InGaZnO4 (amorphous), Zn atom (bonded to 4 O; 3.94 Å from the defect) at an O vacancy (charge 0; the missing O was bonded to 2 In, 1 Ga and 1 Zn; nearest metals In at 2.1 Å, Zn at 2.2 Å, In at 2.3 Å, Ga at 2.4 Å and Zn at 3.3 Å) by HSE06 on r2SCAN geometries (remark: such values missed their lab check; a learned potential made the glass) → quadrupole coupling C_Q of ⁶⁷Zn 31.9 MHz